DFT results

tetragonal PtAgCu2 (I-4m2) by MACE-MPA-0 (machine-learned potential) → volume 14.5 Å³/atom
trigonal ScGaN2 (P3m1), biaxial ε∥ = +2%, (0001) plane by PBE → hole mass (harmonic mean over directions) 1.163 m_e, energy relative to the unstrained cell 6.995 meV/atom, mean in-plane stress, positive in tension 4.199 GPa